We ran r2SCAN + SOC on negative charge carriers (e⁻) in 2H-WSe₂ (remark: The undoped crystal's own electrons and holes change the coefficient by 10 μV/K or more up to 10¹⁸ per cm³ at 900 K, and the second set's often at heavier doping and lower temperature too. Those values hang on the gap, and on giving electrons and holes the same relaxation time. r2SCAN usually makes a gap too narrow. HSE06 gives these bands a gap of 1.40 eV) and found that its thermopower S with 1e+18 carriers/cm³ at 900 K is -654 uV/K, its thermopower S with 1e+19 carriers/cm³ at 900 K is -521 uV/K, its thermopower S with 1e+20 carriers/cm³ at 900 K is -326 uV/K and its thermopower S with 1e+21 carriers/cm³ at 900 K is -149 uV/K.